With LAK on r2SCAN+rVV10 geometries, we obtain for iodine-doped 2H-MoTe2 (P63/mmc) at a doping concentration of 1.6×10²¹ cm⁻³ (6.25% of Te sites) (bulk, neutral dopants in a periodic supercell, pristine r2SCAN+rVV10 lattice constants, 3m site symmetry, SOC neglected) (remark: not checked against measurements; another form is close in energy, and other methods may prefer it; its carriers are neither clearly free nor bound) a theoretical VBM-referenced mean energy of the in-gap impurity band (IB) of 0.79 eV, a theoretical in-gap impurity band minimum (energy above the VBM) of 0.46 eV, a theoretical in-gap impurity band top (VBM = 0) of 1.30 eV, an in-gap impurity band filling of 47 %, an I character of the in-gap impurity band of 3 % and a combined contribution of the sites adjacent to the I dopant to the in-gap defect band of 66 %. Calculations on thermal ALD of Mo2N on Mo/N-terminated β-Mo2N(001) from MoO2Cl2, then H2, then NH3 (doses: 10 Pa for 2 s then 100 Pa for 10 s then 100 Pa for 10 s, with 5 s purges) with a mean-field microkinetic model on rev-vdW-DF2 (worse than guessing on published processes) (remark: this model missed its lab check; the model lacks some of a nitride's states, so a lack of growth may be false; saturation is unsure, as dense layers rebuild the surface; no growth of Mo2N; that may be false, as this functional puts deposition too far uphill) yield a net Mo GPC at 100 °C of 0.00 atoms/nm², a net N GPC at 100 °C of 0.00 atoms/nm², a net Mo GPC at 200 °C of 0.00 atoms/nm², a net N GPC at 200 °C of 0.00 atoms/nm², a net Mo GPC at 300 °C of 0.021 atoms/nm² and a net N GPC at 300 °C of 0.021 atoms/nm². Calculations on a defect pair of a beryllium-site vacancy and a magnesium-on-beryllium substitution in wurtzite beryllium oxide (space group P63mc, #186) (most stable configuration on the diffusion path) with HSE06 (remark: a rival form or path lies close; not checked against measurements) yield a trace of the relaxation volume tensor for q = -2, E_F at the VBM of 14.0 Å^3 and a relaxation volume for q = -2, E_F at the CBM of -2.0 Å^3. Calculations on one Ca atom on free-standing monolayer 1H-NbS2 with one S vacancy in the upper face (where it lands from below) with rev-vdW-DF2 (remark: the same calculation in r2SCAN+rVV10 missed its lab check) yield a height above the mid-plane of the sheet of -3.05 angstrom. Calculations on [Sb(C2O4)(OH)4]− in water (octahedral, singlet, ligand bound by 2 carboxyl O; ligand, in any protonation state: oxalate) with ωB97M-V/SMD//B3LYP-D4 with no outer waters yield an intrinsic atomic orbital partial charge on antimony of 2.42 e, an oxalate ligand IAO charge of -1.36 e, a mean IAO charge of the hydroxo ligands of -0.51 e and an IAO charge on the most positive H of 0.408 e. With harmonic transition-state theory on RPBE//rev-vdW-DF2, we obtain for the reaction Ti(CH3)Cp2* → Ti(CH3)(Cp)* + (Cp)* on N/Ti-terminated TiN(100) a log10(k_f/s⁻¹) at 200 °C of 12.9, a log10(k_f/s⁻¹) at 300 °C of 12.9, a log10(k_f/s⁻¹) at 400 °C of 13.0 and a 300 °C reverse rate constant per site at unit coverages, log10(k/s⁻¹) of 8.6. Calculations on the entrance-channel complex of the gas-phase RhHCl2 + SiH4 → RhH2Cl + SiH3Cl exchange reaction (multiplicity = 3) with ωB97X-D3(BJ) yield a relative entropy at 298 K and 1 bar (vs. separated reactants) of -137.5 J/(mol K), a d(Rh–Si) of the additional bond between the reactants of 2.60 angstrom, a Mayer bond order (MBO) of the additional Rh–Si bond linking the reactants of 0.36, a d(Rh–H) of the additional bond between the reactants of 2.19 angstrom, a Mayer bond order (MBO) of the additional Rh–H bond linking the reactants of 0.13 and a Hirshfeld charge of the first reactant fragment of -0.13 e. Calculations on hexagonal GaN (P63mc) with Sc substituting for 6.25% of the Ga atoms (2.7×10²¹ cm⁻³) (periodic dopants in the neutral charge state, lattice vectors of the r2SCAN-relaxed undoped host, spin-orbit effects omitted) with r²SCAN (remark: not checked against measurements) yield a relative conduction band velocity at E_F assuming one electron per dopant (doped over undoped, with the dopant-array band-folding correction) of 0.97, a spectral weight of the unfolded conduction band at the level corresponding to one electron per dopant of 90 %, a Sc character of the conduction band at the Fermi level corresponding to one electron per dopant of 4.0 % and a contribution of the replaced host atom to the conduction band before doping, at the Fermi level for one electron per dopant of 2.2 %. With optB88-vdW//rev-vdW-DF2, we obtain for SiH2Cl2* dissociation to SiHCl2* + H* on the (10-12) face of Si-terminated TaSi2 carrying 3.9 N(CH3)2 per nm² (1.53 nm² surface supercell) (remark: the same calculation in rev-vdW-DF2 missed its lab check on clean surfaces' barriers; the layer rearranges into a higher form than its reference, and a lower one may exist; getting through the layer probably has a higher barrier; it binds differently on the clean surface) an E_TS(covered) − E_TS(clean), both relative to the gas phase of 0.60 eV. With r2SCAN on r2SCAN+rVV10 geometries, we obtain for a surface Hf atom (bonded to 6 O, and to O of the adsorbate; 1.8 Å below the adsorbate-free surface's top heavy atom) beside the adsorbed product of the step O-SiH2(NHtBu)* + H2O → O-SiH2(OH)* + tBuNH2 (earlier: SiH2(NHtBu)2 binds at O-H and loses NHtBu as tBuNH2) on hydroxylated monoclinic HfO2(-111), with 2.3 terminal OH and 2.3 bridging OH per nm² (coverage 0.76 per nm²) (remark: the product may have lower forms) a net Bader charge of the hafnium atom in the ground state of 2.67 e and a Bader atomic charge q(Hf) in the core-hole final state, hole charge counted of 2.81 e. With ωB97M-V/SMD//B3LYP-D4, we obtain for the TS for cleavage of the Hf-O bond of the HfO2 cluster model Hf(OH)3-OHf(OH)3 by acid hydrolysis with aqueous H3O⁺ (6 further explicit waters, etchant at 1 mol/L, hydrolysis; at this point: Hf-O breaks) a bond order (Wiberg) of the Hf–O linkage to the departing fragment of 0.09, an IAO atomic charge at the Hf centre of 1.75 e and an intrinsic atomic orbital (IAO) charge of the departing oxygen of -0.83 e. With r²SCAN, we obtain for an In atom (bonded to 5 O; 2.11 Å from the defect) at an O vacancy holding one H (charge -1; as H on metal; the missing O was bonded to 1 In and 2 Zn; nearest metals Zn at 1.7 Å, Zn at 1.9 Å, In at 2.1 Å, Zn at 3.3 Å and Zn at 3.5 Å) in a-InZnO (In:Zn = 1:1) (remark: not checked against measurements; a learned potential made the glass; it may ionize in a larger cell; metals trap two of the electrons, and in HSE06 such forms are almost never as stable as charge +1; without the cell's charged background, about 0.2 eV higher per unit of positive charge; with the core hole its sign may differ) an initial-state In 1s core-level binding energy shift relative to the In average in the defect-free film of 0.20 eV and an initial-state In 1s core-level binding energy shift relative to the same atom in the defect-free structure of 0.23 eV.